Computed values

triclinic ordered Cs1.5K1.5GdCl6 (space group No. 1) was studied in r2SCAN+rVV10 (remark: the magnetic order is undecided), where its largest atomic moment equals 6.94 μB, its magnetisation equals 0.24 T and its lead of parallel spins over the best other order equals 0.0 meV per magnetic atom.

Within r2SCAN meta-GGA, Na4MoO4(SO4) (space group F222) is found to have a volume of 13.8 Å³ per atom.

Within r2SCAN+rVV10, Pd3Br2Cl4 (space group C2/m) is found to have a volume of 24.3 Å³ per atom.

Within DFT (PBE), monoclinic WCsCl6 (space group No. 15) is found to have an energy of formation of -1.24 eV per atom.

Within DFT (PBE), tetragonal BeCu2BS4 (space group No. 82) is found to have an energy of formation of -0.49 eV per atom.

Within r2SCAN+U, rhombohedral In2Mn7O10 (space group No. 160) is found to have a density of 4.99 g/cm³, an energy above competing phases of 58 meV/atom and a states at Fermi level of 0.01 per eV per atom.

rhombohedral EuSiF6 (space group No. 166) was studied in r2SCAN meta-GGA (remark: the magnetic order is undecided), where its largest atomic moment equals 6.87 μB, its magnetisation equals 0.87 T and its lead of parallel spins over the best other order equals 0.0 meV per magnetic atom.

Within r2SCAN meta-GGA, LiBe2AlO4 (space group P-3m1) is found to have an energy of formation of -2.94 eV per atom.

orthorhombic BiNbTi2 (space group No. 40) was studied in r2SCAN meta-GGA, where its energy of formation equals -0.13 eV per atom.

9R-MnBaO3 (space group No. 166) was studied in r2SCAN+rVV10, where its density equals 6.28 g/cm³ and its cohesive energy equals 5.55 eV/atom. In experiments on MnBaO3 (β, hexagonal, P63/mmc), the density is 6.07 g/cm³ (pycnometry).

Within r2SCAN+D4, orthorhombic BiSb (space group No. 36) is found to have an energy of formation of 0.02 eV per atom.

Within r2SCAN meta-GGA, tetragonal PtIr3FeZr (space group No. 139) is found to have an energy of formation of -0.62 eV per atom.

Within r2SCAN+rVV10, hexagonal Pb7NbS2 (space group No. 187) is found to have an energy of formation of -0.40 eV per atom.

monoclinic VP4 (space group No. 15) was studied in r2SCAN meta-GGA, where its density equals 3.51 g/cm³ and its cohesive energy equals 4.09 eV/atom.

CrRuP4 (space group P2/m) was studied in r2SCAN+rVV10, where its largest atomic moment equals 2.08 μB, its magnetisation equals 0.00 T and its lead of parallel spins over the best other order equals -162 meV per magnetic atom.

calcite LuBO3 (space group R-3c) was studied in G0W0 with the Bethe-Salpeter equation (from r2SCAN), where its energy of the lowest direct exciton by G0W0 and the Bethe-Salpeter equation equals 7.04 eV.